{"compound": "solid Dy(C10H10F7O2)3(phen) (C10H10F7O2 has SMILES CC(C)(C)C(=O)C=C([O-])C(F)(F)C(F)(F)C(F)(F)F)", "system": "molecular crystal, SG P21/c, 4 f.u./primitive cell", "method": "rev-vdW-DF2", "mean bond length ⟨d(Dy–O)⟩ [Å]": 2.316, "mean bond length ⟨d(Dy–N)⟩ [Å]": 2.563, "shortest intermolecular C···H distance [Å]": 2.76, "shortest intermolecular F···H distance [Å]": 2.51, "shortest C···C contact between neighboring molecules [Å]": 3.43}